Within r2SCAN meta-GGA, cubic Ca1 Mg1 Pt4 [F-43m, #216] is found to have an ε″ (interband, 0.5 eV) of 80, an ε″ (interband, 0.75 eV) of 48, an ε″ (interband, 1 eV) of 40, an ε″ (interband, 1.25 eV) of 28, an ε″ (interband, 1.5 eV) of 19 and an ε″ (interband, 2 eV) of 16.

Within r2SCAN meta-GGA, monoclinic La2 O12 W3 [C2/c, #15] is found to have an elastic constant C11 of 112 GPa, an elastic constant C12 of 33.1 GPa, an elastic constant C13 of 42.1 GPa, an elastic constant C22 of 104 GPa, an elastic constant C23 of 44.3 GPa and an elastic constant C33 of 110 GPa.

Ba6RhPd2Ag [R3] was studied in r2SCAN meta-GGA, where its elastic constant C15 equals 2.2 GPa.

monoclinic Ag2 Cu1 O6 Se2 [C2/m, #12] was studied in r2SCAN+rVV10, where its magnetization M equals 0.00 Bohr magnetons per atom.

Within r2SCAN meta-GGA, orthorhombic Au6 Ca5 [Immm, #71] is found to have a shortest Ca–Au distance of 2.95 Å.

Within r2SCAN meta-GGA, cubic Cu4 Sc1 Sn1 [F-43m, #216] is found to have a Sc 3d partial density of states at the Fermi level per eV per Sc atom of 1.50, a Cu 3d partial density of states at the Fermi level per eV per Cu atom of 0.13, a Sn 5s partial density of states at the Fermi level per eV per Sn atom of 0.16 and a Sn 5p partial density of states at the Fermi level per eV per Sn atom of 0.23.

Within r2SCAN meta-GGA, tetragonal Ca2 Mg1 Si4 Zn3 [P-4m2, #115] is found to have a mean Ca Bader volume of 14.2 Å³, a mean Mg Bader volume of 6.0 Å³, a mean Zn Bader volume of 17.0 Å³ and a mean Si Bader volume of 25.4 Å³.

tetragonal Ru4 Ta5 V1 [P4/mmm, #123] was studied in r2SCAN meta-GGA, where its DOS at the Fermi level (SOC included) equals 0.54 per eV per atom and its spin-orbit-corrected cohesive energy E_coh equals 7.02 eV/atom.